Ti2NbN4 in Cmmm, (110) surface by PBEsol => E_surf 1.4 J/m²
tetragonal TiZnSb2 in I-42d, (103) facet by r2SCAN (remark: perhaps lowered by a distortion) => E_surf 0.2 J/m²
A15 Ta3Ge in Pm-3n, (321) surface by r2SCAN => E_surf 2.2 J/m²
Li2ZnAl2(CN2)5 in C2221, (100) surface by r2SCAN => E_surf 0.6 J/m²
MgThSe3 in Cmcm, (130) surface by r2SCAN => E_surf 0.6 J/m²
tetragonal Mo2B in I4/m, (110) facet by r2SCAN => E_surf 3.3 J/m²
hexagonal BeTe in P63mc, (11-21) facet by r²SCAN+rVV10 (remark: may be polar) => E_surf 0.7 J/m²
MgWMoN4 in R3m, (01-15) surface by r2SCAN (remark: may be polar) => E_surf 2.9 J/m²